Computed values

formula & case & method & dTS(Si–Si) of the breaking bond [Å] & rigid-slab imaginary frequency at the first-order saddle point, given as a positive number [cm⁻¹] & net Bader charge on the adsorbate in the activated complex [e] & ΔZPE‡ (forward) [eV] \\
\hline
Si2H6* → 2 SiH3* on acac-precovered Ru(0001) (2.5 acac/nm²) & 1.59 nm² cell, acac: acetylacetonate & rev-vdW-DF2 & 3.50 & 144 & 0.38 & -0.05 \\
the reaction Si2H6* → 2 SiH3* on Co/Si-terminated CoSi(100) precovered with 1.9 (Cp) per nm² & 1.56 nm² cell & rev-vdW-DF2 & 3.48 & 175 & 0.05 & -0.02 \\